Formula; Symmetry; Functional; Result
HgZnSe2; Pnma; r2SCAN+rVV10; "zz component of the Hg electric-field-gradient tensor in its principal axis system 46.9 ×10²¹ V/m²; quadrupole asymmetry parameter for mercury 0.12; magnitude of C_Q(Hg) 439 MHz; highest pure quadrupole resonance frequency of mercury 220 MHz"
Eu2Os2Si2B; C2/m; DFT (r2SCAN); "zz component of the Os electric-field-gradient tensor in its principal axis system 8.09 ×10²¹ V/m²; quadrupole asymmetry parameter for osmium 0.47"